Computed values

monoclinic TiNb3SSe7 (Pm) was studied in rev-vdW-DF2, where its formation energy per atom equals -0.9 eV/atom.
Within PET-OMat-S (machine-learned potential), tetragonal Cs2CrClBr5 (I4mm) is found to have a frequency of the lowest Γ-point optical mode (negative values denote imaginary frequencies) of 32.67 1/cm.